Simulation summary

Crystal, Symmetry, observed, Method, Remark, Formation energy from the elements [eV per atom]
InB2N3, P3m1, -, DFT (PBEsol), -, -0.18
Mg2BeHgZn2Te6, C2, -, SCAN+rVV10, -, -0.54
α-germanium monoselenide, -, "formation enthalpy = -50.3 kJ/mol (298.15 K, fluorine combustion calorimetry)", r2SCAN-L, doubtful: it includes the strain energy of another functional's geometry, -0.22
K2NaGaI4, P2/m, -, r2SCAN meta-GGA, -, -1.40
TlMgRhI6, P312, -, HSE06 hybrid DFT, -, -0.82
LiHgI3, C2/m, -, PET-OMat-S+D3(BJ) (machine-learned potential), -, -0.90
Cd3PbSe4, R3m, -, HSE06 hybrid DFT, -, -0.66
Cu2CdSnSSe3, Cm, -, r2SCAN+rVV10, -, -0.47